{"formula": "Ti₄C₃", "sg": "C2/m, monoclinic", "xc": "DFT (r2SCAN)", "net moment [μB per atom]": 0.00}
{"formula": "AgZnInTe₃", "sg": "I-42d, tetragonal", "xc": "r²SCAN+rVV10", "net moment [μB per atom]": 0.00}
{"formula": "Ni4SiB", "sg": "Pnma", "xc": "DFT (r2SCAN)", "net moment [μB per atom]": 0.00}
{"formula": "Sc5HfC4", "sg": "C2/m", "xc": "DFT (r2SCAN)", "net moment [μB per atom]": 0.11}
{"formula": "Ac2Hg2Sn3", "sg": "Cmmm", "xc": "DFT (r2SCAN)", "net moment [μB per atom]": 0.00}
{"formula": "La4S3", "sg": "Cmmm", "xc": "DFT (r2SCAN)", "net moment [μB per atom]": 0.00}
{"formula": "ZnAlAsS", "sg": "Pmn21", "xc": "r²SCANh", "net moment [μB per atom]": 0.00}
{"formula": "KCu(CO₃)F", "sg": "Pmc2₁, orthorhombic", "xc": "DFT (r2SCAN)", "net moment [μB per atom]": 0.00}
{"formula": "SrTe₂", "sg": "I4/mcm, tetragonal", "xc": "rev-vdW-DF2", "net moment [μB per atom]": 0.00}
{"formula": "MgSb2Te4", "sg": "R-3m", "xc": "vdW-DF3-opt2", "net moment [μB per atom]": 0.00}
{"formula": "Cu3TiTe4", "sg": "P-43m", "xc": "DFT (r2SCAN)", "net moment [μB per atom]": 0.00}
{"formula": "Mg₃Fe₃(PO₄)₄", "sg": "P1, triclinic", "xc": "DFT (r2SCAN)", "net moment [μB per atom]": 0.00}